| compound | symmetry | case | measured | method | remark | result |
|---|---|---|---|---|---|---|
| tetragonal intermetallic WRh2Cu | I4/mmm, tetragonal | (100) facet, 3.9 Å film | - | r2SCAN meta-GGA | - | computed bandgap 0.00 eV |
| orthorhombic molybdenum carbide Mo2C | Pnnm, orthorhombic | (001) facet, 10.5 Å film | - | r2SCAN meta-GGA | - | average DOS within approximately ±0.2 eV of the Fermi level 0.710 states/eV per atom |
| trigonal molybdenum zinc indium fluoride MoZnInF6 | P312, trigonal | (11-20) facet, 5.5 Å film | - | HSE06 hybrid DFT | - | net magnetization 0.33 μB per atom |
| trigonal intermetallic La2Fe3 | P-3m1, trigonal | - | - | PBEsol+DMFT | - | largest paramagnetic-state d-shell local moment at long times 1.808 μB; maximum short-time (τ = 0) d-shell moment 2.376 μB |
| orthorhombic copper tantalum oxide CuTa2O6 | Imm2, orthorhombic | (100) facet, 5.7 Å film | - | r2SCAN+D3(BJ)-ATM | - | conduction band minimum below the vacuum level 5.89 eV |
| cubic CsRbInBiI6 | F-43m, cubic | - | - | DFT-LDA | - | volume 44.8 A^3/atom |
| trigonal rubidium magnesium iron hydride Rb2MgFeH6 | P-3m1, trigonal | (11-20) facet, 6.0 Å film | - | HSE12s | - | E_vac − E_VBM 4.27 eV |
| orthorhombic rhodium boride Rh2B | Pnnm, orthorhombic | (001) facet, 9.4 Å film | - | PET-MAD-S 1.6 (machine-learned potential) | - | surface energy 2.67 J/m^2 |
| tetragonal platinum nickel phosphide Pt5NiP | P4/mmm, tetragonal | - | - | DFT-LDA | not the ground state; doubtful | average DOS within approximately ±0.4 eV of the Fermi level 1.181 states/eV per atom |
| AgIn2PSe2 | I-4m2 | - | - | r2SCAN meta-GGA | - | computed bandgap 0.34 eV |
| orthorhombic intermetallic RhNiAl | Fmmm, orthorhombic | - | - | r2SCAN meta-GGA | - | average DOS within approximately ±0.4 eV of the Fermi level 0.629 states/eV per atom |
| tetragonal In2BSb3 | I-4m2, tetragonal | Se dopant on a Sb site (SeSb) (next to 2 B), 1 in 15 | - | HSE06 hybrid DFT | doubtful: a missing or small moment may come from starting with too little spin, or none | average DOS within approximately ±0.4 eV of the Fermi level 0.120 states/eV per atom |
| Zr3AgZn2 | P4/mmm | - | - | DFT (PBEsol) | - | average DOS within approximately ±0.4 eV of the Fermi level 0.764 states/eV per atom |
| triclinic Zn2Sn2PBi2Sb | P1, triclinic | - | - | PET-OMAD-S (machine-learned potential) | - | volume 29.7 A^3/atom |
| monoclinic barium tin telluride BaSn2Te3 | C2/c, monoclinic | (001) facet, 8.7 Å film | - | HSE06 hybrid DFT | - | average nearest-neighbor distance ⟨dNN⟩ 3.011 Å; film thickness (nucleus to nucleus) 7.112 Å; separation of the closest pair of atoms 2.893 Å |
| rhombohedral Hf2TaS3Se3 | R3, rhombohedral | atomically thin sheet, 1 layer | - | r2SCAN+D3(BJ) | - | average DOS within approximately ±0.2 eV of the Fermi level 0.434 states/eV per atom |
| Co2AgAl4 | R-3m | (11-20) surface, 4.2 Å film | - | DFT (PBEsol) | - | net magnetization 0.27 μB per atom |
| hexagonal iron silicide Fe5Si3 | P63/mcm, hexagonal | - | ordered moment = 1.05 μB (D8_8 (Mn5Si3 type), for Fe, 0 K, 4d site) | r2SCAN meta-GGA | - | average DOS within approximately ±0.4 eV of the Fermi level 0.707 states/eV per atom; spin polarization ratio near the Fermi energy -61.78 %; max. atomic spin moment ms 2.292 μB |
| Cs3RbK2Bi2 | P3m1 | Na substituting for Rb, 1 in 4 | - | r2SCAN meta-GGA | - | substitutional energy 0.37 eV |
| tetragonal copper tin tungsten selenide Cu6SnWSe8 | I-4m2, tetragonal | Zn dopant on a Cu site (ZnCu), 1 in 12 | - | DFT (PBEsol) | - | lattice parameter a 7.949 Å; cell length c 11.23 Å; average bond length at the dopant site (4 nearest neighbors) 2.458 Å; change in cell volume per atom 1.096 % |
| monoclinic calcium phosphide CaP3 | C2/m, monoclinic | - | - | r2SCAN meta-GGA | - | computed bandgap 0.00 eV |
| ε-Ti2N | P42/mnm, tetragonal | (001) facet, 7.5 Å film | - | BLYP | - | workfunction 2.26 eV |
| monoclinic intermetallic CaPd6In6 | C2/m, monoclinic | neutral antisite Pd on the In sublattice (PdIn) (14-fold site), 26-atom cell | - | DFT (PBEsol) | - | average DOS within approximately ±0.4 eV of the Fermi level 0.453 states/eV per atom |
| tetragonal indium gallium antimonide In4Ga3Sb7 | I-4m2, tetragonal | Zn dopant on a Ga site (ZnGa) (site 2 of 2), 1 in 6 | - | r2SCAN meta-GGA | - | substitutional energy 0.47 eV |
| vanadium manganese telluride VMn3Te8 | - | atomically thin sheet | - | DFT (PBEsol) | doubtful: the moment doesn't fit the electron count, so bands are partly filled on this k-mesh | max. atomic spin moment ms 2.780 μB |
| InVO4-V | - | Fe dopant on an In site (Fe_In), 1 in 4 | - | r2SCAN+rVV10 | - | substitutional energy 0.80 eV |
| tetragonal intermetallic Pd14ZnAl | P4/mmm, tetragonal | Ni dopant on a Pd site (NiPd) (site 1 of 5), 1 in 28 | - | r2SCAN-L | - | average DOS within approximately ±0.4 eV of the Fermi level 1.180 states/eV per atom |
| triclinic TiMoSeTe3 | P-1, triclinic | neutral Cu interstitial (Cu_i), 24-atom cell, from the pure elements | - | r2SCAN+rVV10 | - | energy of formation 0.12 eV |
| HfTiS4 | C2/m | - | - | rVV10 | - | Voigt–Reuss–Hill shear modulus 26.59 GPa; Hill-averaged Young's modulus 65.70 GPa; polycrystalline Poisson's ratio ν (Hill average) 0.235 |
| rhombohedral hafnium tantalum niobium carbide HfTa2Nb2C5 | R-3m, rhombohedral | Ti dopant on a Ta site (TiTa), 1 in 8 | - | r2SCAN meta-GGA | - | lattice parameter a 3.182 Å; cell length c 38.92 Å; average bond length at the dopant site (6 nearest neighbors) 2.221 Å; change in cell volume per atom -0.387 % |
| tantalum tungsten tin sulfide TaW2SnS8 | - | atomically thin sheet | - | DFT (PBEsol) | - | workfunction 5.81 eV |
| Si5GeSn4 | Imm2 | neutral Sn-on-Si antisite (site 5 of 5), 30-atom cell | - | r2SCAN meta-GGA | - | average nearest-neighbor outward relaxation at the defect site 0.168 Å; largest displacement magnitude among host-lattice atoms 0.181 Å |